| formula | symmetry | system | functional | remark | result |
|---|---|---|---|---|---|
| cubic LiLu$_{2}$Pt | Fm$\bar{3}$m | - | DFT-LDA | - | density of states within about 0.2 eV of the Fermi energy 0.723 states/eV per atom; average Fermi velocity 3.130 10⁵ m/s |
| tetragonal Co$_{4}$Fe$_{5}$Pd | P4/mmm | - | SevenNet-0 (machine-learned potential) | doubtful: it relaxed to a cell whose proportions differ from the given one's by over 8% | c$_{44}$ 72.38 GPa; VRH Poisson's ratio 0.329; polycrystalline longitudinal sound velocity 4.271 km/s; S-wave velocity of the polycrystalline material 2.154 km/s; elastic Debye temperature θ$_{D}$ 314.8 K |
| rhombohedral ClLiPY | R3m | - | PBE+D3(BJ) | - | volumetric mass density 3.172 g/cm³; mean NN distance 2.643 Å; a-axis length 3.945 Å; c lattice constant 18.91 Å; mean bond length between the Y site and its 6 nearest neighbours 2.773 Å |
| monoclinic MoSe$_{4}$Te$_{4}$W$_{3}$ | Pm | [100] axis strained uniaxially by +1.2% | rev-vdW-DF2 | - | electron effective mass 0.50 m_0 |
| WSbO4 | I41/a | - | GGA-PBEsol | - | volume per atom 12.7 Å^3/atom |
| monoclinic GeN$_{2}$OSi | Cm | (001) biaxial strain, ε = -1.5% | HSE06@PBE | - | computed band-gap energy 5.36 eV |
| monoclinic CdHgTe$_{3}$Zn | Cc | - | BLYP | doubtful: the gap is so narrow that the bands may be crossed or inverted | computed band-gap energy 0.11 eV |
| rhombohedral ordered Zr$_{0.5}$Ti$_{0.5}$Ge | R$\bar{3}$m | - | DFT-LDA | - | volume per atom 17.8 Å^3/atom |
| orthorhombic CoFeLa$_{4}$O$_{8}$ | Cmmm | - | r²SCAN | - | maximum site-projected spin moment 3.750 μB |
| ordered MoSe$_{0.5}$S$_{1.5}$ | - | ultrathin sheet | r²SCAN | doubtful | VBM depth below vacuum 5.74 eV |
| cubic AsLi$_{2}$Na | Fm$\bar{3}$m | - | SevenNet-0 (machine-learned potential) | - | volume per atom 16.9 Å^3/atom |
| orthorhombic B$_{2}$CCdGe | Pmn2$_{1}$ | - | PET-OMat-S (machine-learned potential) | without LO-TO splitting | highest phonon wavenumber at q = 0 (without LO–TO splitting) 1125 cm-1 |
| orthorhombic FeIn$_{2}$La | Cmmm | - | GGA-PBEsol | - | density of states within about 0.2 eV of the Fermi energy 1.075 states/eV per atom; spin polarization around the Fermi energy -35.94 %; maximum site-projected spin moment 2.098 μB |
| monoclinic PtSi$_{2}$Ti | Pm | [100] axis strained uniaxially by +2% | PET-OMAD-S (machine-learned potential) | - | E$_{strained}$ − E$_{unstrained}$ 2.175 meV atom⁻¹; uniaxial stress (tension positive) 1.884 GPa |
| trigonal Cd$_{2}$S$_{3}$SeZn$_{2}$ | P3m1 | (0001) biaxial strain, ε = +1% | Stillinger-Weber (force field) | - | lowest q = 0 optical phonon frequency ν$_{opt}$ (minus sign if imaginary) 31.16 cm-1 |
| LiRhAl2 | Fm-3m | - | GGA-PBEsol | - | formation enthalpy -0.70 eV atom⁻¹ |
| SrCo2Ge2O7 | Pmn21 | - | PBE+U | - | total magnetic moment per atom 0.00 μB per atom |
| ordered Cd$_{0.5}$Hg$_{0.5}$I$_{2}$ | - | ultrathin sheet | revPBE | - | computed lowest direct band-gap energy E$_{dir}$ 1.555 eV |
| tetragonal Co$_{3}$FeNi$_{3}$Pt | P4mm | - | PET-OMat-S (machine-learned potential) | - | bulk modulus 157 GPa |
| tetragonal AsBiCa$_{4}$O | I4mm | - | MACE-MPA-0 (machine-learned potential) | - | Voigt–Reuss–Hill shear modulus 31.51 GPa; polycrystalline Young's modulus (Hill) 76.57 GPa; c$_{11}$ 89.71 GPa; c$_{12}$ 28.29 GPa; c$_{13}$ 21.39 GPa; c$_{33}$ 82.59 GPa |
| orthorhombic Mg$_{14}$SnZr | Amm2 | - | MACE-MPA-0 (machine-learned potential) | - | volume per atom 22.6 Å^3/atom |
| trigonal Re$_{2}$S$_{7}$SeSn$_{2}$ | P3m1 | - | rVV10 | - | density of states within about 0.4 eV of the Fermi energy 0.359 states/eV per atom |
| trigonal AlAsGaSb | P3m1 | - | optB88-vdW | - | bulk modulus 51 GPa |
| rhombohedral PtTe | R$\bar{3}$m | - | GGA-PBEsol | - | density of states within about 0.2 eV of the Fermi energy 0.488 states/eV per atom; average Fermi velocity 8.016 10⁵ m/s |